| Formula | Symmetry | Functional | Remark | Alloy formation enthalpy from the F-43m parent compounds ZrFeNi4 and ZrFePd4 [meV atom⁻¹] |
|---|---|---|---|---|
| ZrFeNiPd3 | R3m, no. 160 | EAM (force field) | doubtful: the cell and its end members may not have kept one structure | 34.54 |